First-principles data

r2SCAN ΔSCF on r2SCAN+rVV10 geometries predicts that a Si atom (bonded to 3 H and N; Si-N 1.75 Å; one of 2 alike) of intact adsorbed trisilylamine on monoclinic HfO2(-111) fluorinated to 18.3 F atoms/nm² (θ = 0.76 nm⁻²) (remark: not checked against measurements; the surface is metastable, as it has a lower form; a bond of the surface opens) has a Si 2p3/2 core-electron binding energy shift (ΔCEBE) relative to Si attached to 3 H and N in an isolated SiH3(NSi2H6) molecule of -0.43 eV, a ΔEIS(Si 2p3/2) vs. Si bonded to 3 H and N in gaseous SiH3(NSi2H6) of 0.42 eV and a final-state effect on the silicon 2p3/2 binding-energy shift relative to silicon bonded to 3 H and N in gas-phase SiH3(NSi2H6) of -0.85 eV. HSE06 ΔSCF on r2SCAN+rVV10 geometries gives a Si atom (in a molecule with no bond to the surface; bonded to H and 3 N) of intact adsorbed SiH(NMe2)3 on β-Si3N4(0001) with 6.0 NH2 and 6.0 NH per nm² (coverage 0.67 per nm²) (remark: not checked against measurements) a Si 2p3/2 core-electron binding-energy shift relative to Si with H and 3 N neighbours in gas-phase SiH(NMe2)3 of -0.44 eV. RPBE ΔSCF on r2SCAN+rVV10 geometries gives a Si atom (bonded to 4 O) of intact adsorbed Si(OEt)4 on pristine Cu(111) (θ = 0.67 nm⁻²) (remark: not checked against measurements) a core-level Si 2p3/2 binding-energy shift (relative to Si bonded to 4 O in gaseous Si(OEt)4, after adding the adsorbate-free surface's work function) of 0.21 eV. HSE06 ΔSCF on r2SCAN+rVV10 geometries gives a Si atom (in C4H11O2Si; bonded to H and 2 O, and to O of the surface) of the adsorbed product of the step O-Si(OEt)3* → O-SiH(OEt)2* + MeCH=O (earlier: Si(OEt)4 binds at O-H and loses OEt as EtOH) on α-cristobalite SiO2(101) with 4.9 single silanols per nm² (coverage 0.61 per nm²) (remark: not checked against measurements; the product may have lower forms) a core-level Si 2p3/2 binding-energy shift (relative to Si bonded to 4 O in gaseous Si(OEt)4) of 0.73 eV. r2SCAN ΔSCF on r2SCAN+rVV10 geometries gives a Si atom (in Cl2HSi; bonded to H and 2 Cl, and to O of the surface) of reacted SiHCl3 (split into Cl2HSi (on O) and Cl (on Zn)) on fluorinated wurtzite ZnO(10-10), with 11.9 F per nm² (coverage 0.75 per nm²) (remark: not checked against measurements; the surface is metastable, as it has a lower form; other products may be lower) a Si 2p3/2 core-level binding energy shift ΔEB referenced to Si coordinated by H and 3 Cl in the free SiHCl3 molecule of -0.04 eV, an initial-state Si 2p3/2 core-level shift vs. Si bonded to H and 3 Cl in gas-phase SiHCl3 of 1.07 eV and a final-state component of the Si 2p3/2 core-level shift (CLS) vs. Si bonded to H and 3 Cl in gas-phase SiHCl3 of -1.11 eV. r2SCAN ΔSCF on r2SCAN+rVV10 geometries predicts that a Si atom (in C3H9Si; bonded to 3 C, and to 3 Ru of the surface) of the adsorbed product of the step SiMe3(NMe2) → SiMe3* + NMe2* on pristine Ru(0001) (θ = 0.99 nm⁻²) (remark: not checked against measurements; the product may have lower forms) has a core-level Si 2p3/2 binding-energy shift (relative to Si bonded to N and 3 C in gaseous SiMe3(NMe2), after adding the adsorbate-free surface's work function) of -1.07 eV, an initial-state part of the Si 2p3/2 shift (relative to Si bonded to N and 3 C in gaseous SiMe3(NMe2), after adding the adsorbate-free surface's work function) of 1.70 eV and a final-state (screening) part of the Si 2p3/2 shift (relative to Si bonded to N and 3 C in gaseous SiMe3(NMe2), after adding the adsorbate-free surface's work function) of -2.77 eV. HSE06 ΔSCF on r2SCAN+rVV10 geometries predicts that a Si atom (in a molecule with no bond to the surface; bonded to N and 3 C) of intact adsorbed trimethyl(pyrrolidino)silane on (0001)-oriented α-Al2O3 with its surface hydroxylated to 15.3 bridging OH per nm² (θ = 0.73 nm⁻²) (remark: not checked against measurements) has a core-level Si 2p3/2 binding-energy shift (relative to Si bonded to N and 3 C in gaseous SiMe3(NC4H8)) of -0.62 eV.